Compound, Space group, System, Functional, Remark, Magnetic moment [μB per atom]
FeGe2, I4/mcm, +3% shear strain between [110] and [001], BEEF-vdW, -, 0.38
tetragonal Cu-Fe-Bi compound CuFeBi, P4/nmm, -, SCAN+rVV10, -, 0.89
monoclinic Pd-Co-Sn compound Pd4Co3Sn2, C2/m, -, r²SCAN, -, 0.63
trigonal vanadium selenide (V2Se3), P-31c, -, r²SCAN, -, 0.80
trigonal sodium hexafluoroiridate(IV) (Na2IrF6), P-31m, -, mBEEF, -, 0.11
Co4VGe, Pmc21, -, WC, "doubtful: the cells may differ in a second way, such as a distortion that only some of them made, so their differences needn't come from the stated change", 0.20
monoclinic magnesium beryllium manganese telluride (MgBeMn2Te4), Cm, +4.5% axial strain along [010] at fixed cross-section, HSE06, -, 0.00
monoclinic cobalt titanium selenide (CoTi2Se4), C2/m, -, optB88-vdW, -, 0.07
Pu4SeS3, Pm-3m, +1.6% biaxial strain in the (001) plane, HSE06, -, 2.92
C15 PuNi2, -, -, optB86b-vdW+SOC, -, 1.51
orthorhombic Mn-Pb compound MnPb4, Fmmm, -, WC, not the ground state, 0.00
orthorhombic Sm-Y-Mn-Sn compound Sm2YMn4Sn4, Immm, -, HSE06, -, 2.71
monoclinic Fe-Co-Mn compound FeCoMn4, P21/m, -, r²SCAN, doubtful, 1.78
rhombohedral NaFeSb2O6, R3, in the unit cell of NaFeBi2O6, PBEsol, -, 0.50
HfZrPtCo, F-43m, -, r²SCAN, -, 0.30
trigonal chromium vanadium zirconium nitride (CrVZrN3), P3m1, under biaxial strain of +0.75% in the (0001) plane, LDA, -, 0.30